Calculated properties

Compound, Space group, Functional, Result
orthorhombic TiNF, Pmmn, HSE06, computed monolayer energy gap 1.77 eV
monoclinic PdSnSe4, C2/m, HSE06, computed monolayer energy gap 1.15 eV
monoclinic VOBrCl, C2, HSE06, computed monolayer energy gap 2.85 eV
In3SCl7, P3m1, HSE06, computed monolayer energy gap 4.49 eV
monoclinic PtSeO3, P2_1/m, r²SCAN+rVV10, computed monolayer energy gap 1.81 eV; computed smallest direct gap of the isolated layer 1.97 eV; computed monolayer band gap with spin-orbit coupling 1.68 eV
orthorhombic MnGaSe3, Cmc2_1, r²SCAN+rVV10, computed monolayer energy gap 0.00 eV; computed single-spin-channel gap of an isolated layer 1.60 eV
rhombohedral Mg2P2Se6, R-3, HSE06, computed monolayer energy gap 3.02 eV
monoclinic ScInBr4, C2/m, HSE06, computed monolayer energy gap 2.31 eV
monoclinic CaIBr, P2_1/m, HSE06, computed monolayer energy gap 5.27 eV
P2O5, Pnma, HSE06, computed monolayer energy gap 7.51 eV
rhombohedral TaS2, R3m, HSE06, computed monolayer energy gap 0.58 eV
Mg2In2SeS4, P-3m1, HSE06, computed monolayer energy gap 1.59 eV
trigonal LaAgP2Se6, P-31c, HSE06, computed monolayer energy gap 2.33 eV
C18H10FeN6Ni, Pnnm, HSE06, computed monolayer energy gap 3.08 eV
rhombohedral VBSe3, R-3, r²SCAN+rVV10, computed monolayer energy gap 0.00 eV
monoclinic ordered Zr0.5Ti0.5S2, C2/m, HSE06, computed monolayer energy gap 1.25 eV